Computed values

tetragonal tungsten disilicide (space group I4/mmm), C11b, (100) biaxial tension, in-plane ε1 = ε2, out-of-plane σ3 = 0 by r2SCAN → length of the most stretched W–Si bond at 0% biaxial strain 2.612 Å, length of the most stretched W–Si bond at 0.8% biaxial strain 2.635 Å, length of the most stretched W–Si bond at 2% biaxial strain 2.670 Å, length of the most stretched W–Si bond at 4% biaxial strain 2.730 Å, length of the most stretched W–Si bond at 6% biaxial strain 2.794 Å, length of the most stretched W–Si bond at 8% biaxial strain 2.860 Å